DFT results

When tetragonal ZnHf₂ (I4/mmm, tetragonal) is calculated with OFR2, the formation energy is -0.2 eV/atom.
We ran r2SCAN meta-GGA on rhombohedral CuCaBaGe (R3m, rhombohedral) and found that its formation energy is -0.4 eV/atom.